Computed values

1. NbHf2TaSi4 (space group Pmmm): r2SCAN cell volume per atom 16.5 Å³/atom